Simulation summary

PET-OMat-S (machine-learned potential) gives α-WB (space group I41/amd) (+1% biaxial strain in the (110) plane) a strain energy Es of 4.215 meV atom⁻¹ and an average in-plane normal stress (+ tensile, − compressive) of 6.283 GPa.

PET-OMAD-S (machine-learned potential) predicts that BaCaAl4Se4Te4 (space group C222, no. 21) (uniaxial strain ∥ [010]: +0.75%) has a strain energy Es of 0.192 meV atom⁻¹ and an axial stress under uniaxial loading (tensile positive) of 0.278 GPa.

DFT-PBEsol predicts that WTiIr2O8 (space group Cmm2, no. 35) ((100) in-plane biaxial strain of +1%) has a strain energy Es of 3.474 meV atom⁻¹ and an average in-plane normal stress (+ tensile, − compressive) of 5.383 GPa.

PET-OMAD-S+D3(BJ) (machine-learned potential) gives a sheet of Pt3S2Te2Se2 (+1% biaxial strain in its plane) a strain energy Es of 1.620 meV atom⁻¹ and an avg. in-plane σ2D (tension > 0) of 0.663 N/m.

Stillinger-Weber (force field) gives Zn7S5SeTe (space group R3m, no. 160) (under uniaxial strain of +1.5% in the [0001] direction, other dimensions fixed) a strain energy Es of 1.873 meV atom⁻¹ and an axial stress under uniaxial loading (tensile positive) of 1.767 GPa.

MACE-MPA-0 (machine-learned potential) gives RhSn2 (space group Cmce) (+1% biaxial strain in the (010) plane) a strain energy Es of 1.961 meV atom⁻¹ and an average in-plane normal stress (+ tensile, − compressive) of 1.491 GPa.

EAM (force field) gives body-centered cubic Ta ((111) in-plane biaxial strain of -0.5%) a strain energy Es of 0.868 meV atom⁻¹ and an average in-plane normal stress (+ tensile, − compressive) of -1.534 GPa.

PET-OMAD-S (machine-learned potential) predicts that ScPd2Ga4 (space group R-3m, no. 166) (uniaxial strain ∥ [11-20]: +1%) has a strain energy Es of 0.455 meV atom⁻¹ and an axial stress under uniaxial loading (tensile positive) of 0.933 GPa.